Simulation summary

* orthorhombic KCa₄B₃O₉ (Ama2), point defect Be_B, site 4b at 0.25 0.33 0.82: DFT-HSE06 transition level above valence band (+1/0) 0.85 eV, transition level below conduction band (+1/0) 5.63 eV, transition level above valence band (0/-1) 0.87 eV, transition level below conduction band (0/-1) 5.62 eV
* AuV2S4 (Imm2), (010) surface, ending in half a plane of Au over 2 S, from the bulk band edges: DFT-HSE06 ionization energy 5.01 eV
* YCuTe2 (P3m1), Y on Cu's site: r2SCAN+rVV10 with HSE06 band edges (remark: further charges may be stable) emission width at 300 K (hole capture at charge +1) 0.23 eV
* TiTa2C3 (Immm), (103) surface, ending in TiTa2C3 over TiTa2C3: DFT-r2SCAN outer atoms move out from slab middle (C) 0.03 Å, outer atoms move out from slab middle (Ta) -0.12 Å, outer atoms move out from slab middle (Ti) -0.11 Å
* CdI2-type VI₂(101̄3) surface (P3̄m1), outermost layer I, subsurface I, V and I: r2SCAN+U+rVV10 moment within spheres of topmost atoms (V) 2.67 μB
* tetragonal CdBeSi₂P₄(110) surface (I4̄), outermost layer CdSiP₂, subsurface P, from the bulk band edges: DFT-r2SCAN electron affinity 3.85 eV
* monoclinic ZnIrSr₆ (C2/m): r2SCAN+rVV10 formation energy -0.09 eV per atom
* hexagonal ZnKSb(101̄0) surface (P6₃/mmc), outermost layer Zn (out of ZnSb), subsurface Sb (out of ZnSb) and 2 K, from the bulk band edges: DFT-HSE06 electron affinity 1.58 eV
* monoclinic Zn₂MgO₃ (Cc): DFT-r2SCAN energy above hull 47 meV/atom, cohesive energy 4.23 eV/atom, density 4.76 g/cm³
* tetragonal BiGaPt₂Zr₂ (I4̄2d), point defect O_Bi: r2SCAN with HSE06 band edges unpaired electrons (charge 0) 1, unpaired electrons (charge -1) 0.00, unpaired electrons (charge -2) 1, unpaired electrons (charge -3) 0.00
* La2CoSi3 (P6/mmm), (20-21) surface, ending in CoSi3 over 4 La: DFT-r2SCAN outer atoms move out from slab middle (Si) -0.14 Å, outer atoms move out from slab middle (Co) -0.87 Å
* Cu2HgSiTe2Se2 (C2), Se vacancy: r2SCAN+rVV10 with HSE06 band edges transition level above valence band (0/-1) 0.80 eV, transition level below conduction band (0/-1) 0.04 eV
* bixbyite In2O3 (Ia-3), F on O's site next to a vacancy of In: DFT-HSE06 (remark: shallow levels aren't counted) lowest stable charge -2 e
* CaIn2I4 (C2/m): r2SCAN+rVV10 formation energy -1.06 eV per atom
* monoclinic Ca₂NaIO₆ (P2₁/c), point defect F_O, site 4e at 0.26 0.73 0.43: r2SCAN with HSE06 band edges zero phonon line (hole capture at charge 0) 3.00 eV, relaxation energy (hole capture at charge 0) 1.50 eV, mean phonon energy (hole capture at charge 0) 58 meV, lower bound on the Huang Rhys factor (hole capture at charge 0) 25.8, classical barrier to nonradiative capture (hole capture at charge 0) 0.37 eV, emission peak if radiative (hole capture at charge 0) 1.50 eV
* monoclinic BiHoI₆ (C2): r2SCAN+rVV10 nearest neighbours (Ho–I) 3.01 Å, nearest neighbours (Bi–I) 3.08 Å
* BaIrSn3 (I4mm), (101) surface, ending in Ba over Sn and Ir and, on the other side, ending in Sn over Sn and Ir: DFT-r2SCAN mean surface energy 0.84 J/m², mean tensile surface stress averaged over directions 1.1 N/m
* orthorhombic PrSiP₃(110) surface (Pna2₁), outermost layer half a layer of P, subsurface SiP, Pr, Pr, P, SiP (out of SiP₂) and P, from the bulk band edges: DFT-HSE06 (remark: 4f levels left out) ionization energy 4.48 eV
* tetragonal YPS₄ (I4₁/acd), self-trapped hole polaron: DFT-r2SCAN trapping energy 0.20 eV, level above valence band 0.93 eV, distortion energy 0.73 eV
* monoclinic Sn₂InBi₃Se₈(010) surface (C2/m), outermost layer Sn2InBi3Se8, subsurface Sn2InBi3Se8, from the bulk band edges: r2SCAN+rVV10 ionization energy 5.16 eV
* Ca3SiO (Pnma), Tm on Ca's site, site 4c at -0.0 0.25 0.04: DFT-HSE06 (remark: further charges may be stable; 4f levels left out) transition level above valence band (+1/0) 0.61 eV, transition level below conduction band (+1/0) 0.00 eV
* monoclinic Ga₂O₃, nearest-neighbor Li_Ga–Hf_Ga pair: PBE0 transition level above valence band (+2/+1) 1.05 eV, transition level above valence band (+1/0) 1.24 eV, transition level above valence band (0/-1) 1.54 eV
* tetragonal ZnMgS₂(100) surface (P4̄m2), outermost layer MgS, subsurface ZnS, from the bulk band edges: DFT-r2SCAN ionization energy 6.22 eV
* tetragonal Al₃Ru₄Ti(101) surface (I4/mmm), outermost layer Ru, subsurface Ti and, on the other side, outermost layer Al, subsurface Ru, Al, Ru and Al: DFT-r2SCAN mean surface energy 2.91 J/m², mean tensile surface stress averaged over directions 2.5 N/m
* argyrodite-type TaAg₇S₆ (Pc), point defect F_S, site 2a at 0.94 0.25 0.36: r2SCAN with HSE06 band edges transition level above valence band (+1/-1) 1.54 eV, transition level below conduction band (+1/-1) 0.15 eV
* WMo3Se8 (P-6m2), Se vacancy, site 2h at 1/3 2/3 0.44: r2SCAN+rVV10 with HSE06 band edges unpaired electrons (charge 0) 0.00, unpaired electrons (charge -1) 1
* monoclinic InAs₂Se₆(110) surface (C2/c), outermost layer Se, subsurface As: r2SCAN+rVV10 tensile surface stress averaged over directions 0.0 N/m
* orthorhombic Pd₄La₃Ge₄(010) surface (Immm), outermost layer Pd4La3Ge4, subsurface Pd4La3Ge4: DFT-r2SCAN outer atoms move out from slab middle (Pd) -0.23 Å, outer atoms move out from slab middle (Ge) 0.11 Å
* monoclinic AgMo₃O₁₄P₂(100) surface (P2₁/m), outermost layer Ag, subsurface O, from the bulk band edges: r2SCAN+U electron affinity 4.86 eV
* wurtzite AlN (P6₃mc), nearest-neighbor Sc_Al–Ga_Al pair: DFT-r2SCAN (remark: at or just beyond a band edge in HSE06) transition level above valence band (0/-1) 5.12 eV
* hexagonal ScYO₃ (P6₃cm), point defect Mg_Y, site 4b at 1/3 2/3 0.04: DFT-HSE06 (remark: further charges may be stable) transition level above valence band (+1/-1) 0.97 eV, transition level below conduction band (+1/-1) 3.90 eV
* zinc-blende GaAs (F-43m), Mg on Ga's site next to Zn on Ga's site: DFT-HSE06 (remark: Mg_Ga–Zn_Ga(-1) may not be converged; shallow levels aren't counted) highest stable charge -1 e